We ran HSE06 on La2Br4ICl [Amm2] (sheared by +1.2% between the [010] and [100] axes) and found that its calculated band gap is 3.4 eV.